Simulation summary

PBEsol gives pyrochlore Nb2Cd2O7 a bulk modulus of 159 GPa. PBE gives BaCaZr2O6 (Pmm2) a bulk modulus of 126 GPa.